Simulation summary

| Crystal | Case | Functional | Remark | Zn 1s binding energy shift without final-state effects, relative to the Zn average in the defect-free film [eV] | Change in the atom's initial-state Zn 1s binding energy on introducing the defect [eV] |
|---|---|---|---|---|---|
| amorphous oxide of Ga and Zn in the atomic ratio 1:2 | Zn atom (bonded to 4 O; 2.56 Å from the defect) at an O vacancy (charge +2; the missing O was bonded to 1 Ga and 2 Zn; nearest metals Zn at 2.3 Å, Zn at 2.6 Å, Ga at 2.9 Å, Zn at 3.1 Å and Zn at 3.1 Å) | r2SCAN meta-GGA | not checked against measurements; a learned potential made the glass; without the cell's charged background, about 0.2 eV higher per unit of positive charge; with the core hole its sign may differ | 0.42 | 0.35 |
| amorphous In-Zn oxide (In:Zn = 1:5) | Zn atom (neighbours O at 1.87, 1.96, 2.04, 2.07 and 2.45 Å; nearest metal Zn at 2.74 Å; 3.59 Å from the defect) at interstitial H (charge +1; as a hydroxyl; nearest metals Zn at 2.2 Å, Zn at 2.3 Å, Zn at 2.4 Å, Zn at 2.5 Å and Zn at 2.6 Å) | r2SCAN meta-GGA | not checked against measurements; a learned potential made the glass; without the cell's charged background, about 0.2 eV higher per unit of positive charge; with the core hole its sign may differ | -0.02 | 0.35 |
| amorphous oxide of Ga and Zn in the atomic ratio 1:1 | Zn atom (bonded to 4 O; 3.03 Å from the defect) at an O vacancy with one H 2.2 Å away (charge -1; as H on metal; the missing O was bonded to 1 Ga and 3 Zn; the metals nearest to the vacant site are Ga at 1.5 Å, Zn at 1.7 Å, Zn at 1.8 Å, Zn at 2.0 Å and Ga at 3.3 Å) | r2SCAN meta-GGA | not checked against measurements; a learned potential made the glass; metals trap two of the electrons; without the cell's charged background, about 0.2 eV higher per unit of positive charge; with the core hole its sign may differ | -0.27 | -0.09 |
| amorphous 2:1:3 indium-gallium-zinc oxide | Zn atom (bonded to 4 O; 3.82 Å from the defect) at interstitial H (charge -1; as H on metal; nearest metals Ga at 1.6 Å, Zn at 1.9 Å, Zn at 3.1 Å, In at 3.2 Å and In at 3.3 Å) | r2SCAN meta-GGA | not checked against measurements; a learned potential made the glass; usually not the lowest form at this charge; includes a lasting rearrangement of the glass; without the cell's charged background, about 0.2 eV higher per unit of positive charge; with the core hole its sign may differ | 0.15 | -0.06 |
| amorphous In-Ga-Zn oxide (In:Ga:Zn = 1:4:1) | Zn atom (neighbours O at 1.92, 2.00, 2.05 and 2.07 Å; nearest metal Ga at 2.95 Å; 2.9 Å from the defect) at interstitial H (charge +1; as a hydroxyl; nearest metals Zn at 2.5 Å, Ga at 2.6 Å, In at 2.6 Å, Ga at 2.8 Å and Ga at 2.8 Å) | r2SCAN meta-GGA | not checked against measurements; a learned potential made the glass; includes a lasting rearrangement of the glass; without the cell's charged background, about 0.2 eV higher per unit of positive charge; with the core hole its sign may differ | 0.58 | 0.31 |
| amorphous 1:2:1 indium-gallium-zinc oxide | Zn atom (bonded to 4 O; 3.82 Å from the defect) at interstitial H (charge +1; as a hydroxyl; nearest metals Ga at 2.5 Å, In at 2.7 Å, In at 3.0 Å, Zn at 3.0 Å and Ga at 3.1 Å) | r2SCAN meta-GGA | not checked against measurements; a learned potential made the glass; without the cell's charged background, about 0.2 eV higher per unit of positive charge; with the core hole its sign may differ | 0.13 | 0.02 |
| amorphous oxide of Ga and Zn in the atomic ratio 1:5 | Zn atom (bonded to 3 O; 3.60 Å from the defect) at an O vacancy (charge +2; the missing O was bonded to 1 Ga and 3 Zn; nearest metals Ga at 2.0 Å, Zn at 2.1 Å, Zn at 2.6 Å, Zn at 2.7 Å and Ga at 3.2 Å) | r2SCAN meta-GGA | not checked against measurements; a learned potential made the glass; without the cell's charged background, about 0.2 eV higher per unit of positive charge; with the core hole its sign may differ | 0.33 | -0.31 |
| amorphous 1:3:6 indium-gallium-zinc oxide | Zn atom (bonded to 4 O; 2.59 Å from the defect) at interstitial H (charge +1; as a hydroxyl; nearest metals Zn at 2.5 Å, Zn at 2.5 Å, Zn at 2.6 Å, Ga at 3.1 Å and In at 3.6 Å) | r2SCAN meta-GGA | not checked against measurements; a learned potential made the glass; includes a lasting rearrangement of the glass; without the cell's charged background, about 0.2 eV higher per unit of positive charge; with the core hole its sign may differ | 0.02 | -0.04 |
| amorphous 5:1:6 indium-gallium-zinc oxide | Zn atom (bonded to 4 O; 3.13 Å from the defect) at an O vacancy holding one H (charge +1; as H on metal; the missing O was bonded to 1 In and 2 Zn; nearest metals Zn at 1.9 Å, Zn at 2.0 Å, In at 2.3 Å, Zn at 2.8 Å and Zn at 3.1 Å) | r2SCAN meta-GGA | not checked against measurements; a learned potential made the glass; includes a lasting rearrangement of the glass; without the cell's charged background, about 0.2 eV higher per unit of positive charge; with the core hole its sign may differ | 0.21 | 0.25 |
| amorphous In-Ga-Zn oxide (In:Ga:Zn = 1:1:2) | Zn atom (neighbours O at 1.87, 1.87 and 1.92 Å; nearest metal Zn at 2.83 Å; 2.45 Å from the defect) at an O vacancy (charge +2; the missing O was bonded to 2 In, 1 Ga and 1 Zn; nearest metals In at 2.3 Å, Zn at 2.5 Å, Ga at 2.8 Å, In at 2.8 Å and Ga at 3.0 Å) | r2SCAN meta-GGA | not checked against measurements; a learned potential made the glass; without the cell's charged background, about 0.2 eV higher per unit of positive charge; with the core hole its sign may differ | 1.21 | 0.82 |
| amorphous InGaZnO4 of low density (5.24 g/cm³) | Zn atom (bonded to 4 O; 3.06 Å from the defect) at an O vacancy with one H 2.5 Å away (charge -1; as H on metal; the missing O was bonded to 2 In and 2 Zn; the metals nearest to the vacant site are In at 1.7 Å, Zn at 1.8 Å, In at 2.1 Å, Zn at 2.3 Å and Ga at 3.4 Å) | r2SCAN meta-GGA | not checked against measurements; a learned potential made the glass; it may ionize in a larger cell; metals trap two of the electrons, and in HSE06 such forms are almost never as stable as charge +1; without the cell's charged background, about 0.2 eV higher per unit of positive charge; with the core hole its sign may differ | -0.16 | -0.03 |
| amorphous oxide of In and Zn in the atomic ratio 1:2 | Zn atom (bonded to 4 O; 2.85 Å from the defect) at an O vacancy (charge +2; the missing O was bonded to 3 Zn; nearest metals Zn at 2.1 Å, Zn at 2.2 Å, Zn at 2.8 Å, Zn at 2.8 Å and Zn at 3.2 Å) | r2SCAN meta-GGA | not checked against measurements; a learned potential made the glass; without the cell's charged background, about 0.2 eV higher per unit of positive charge; with the core hole its sign may differ | 0.06 | 0.24 |